Zr6CAs5 (C2/m) by SevenNet-l3i5 (machine-learned potential) -> wavenumber of the lowest-lying optical phonon at the Brillouin zone centre (negative if imaginary) 57.53 1/cm
Cs2Tl2Br3F3 (R3m) by PET-MAD-S 1.6 (machine-learned potential) -> wavenumber of the lowest-lying optical phonon at the Brillouin zone centre (negative if imaginary) -37.64 1/cm
AlIn3P4 (P-43m), +2% strain along [110], no Poisson relaxation by DFT (PBEsol) -> wavenumber of the lowest-lying optical phonon at the Brillouin zone centre (negative if imaginary) 66.17 1/cm
Ga3PSb2 (Imm2) by MACE-MPA-0 (machine-learned potential) -> wavenumber of the lowest-lying optical phonon at the Brillouin zone centre (negative if imaginary) 60.04 1/cm